Computed values

beta-Y2Si2O7 (C2/m); RPBE; calculated smallest valence-to-conduction band gap at the same k-point 5.103 eV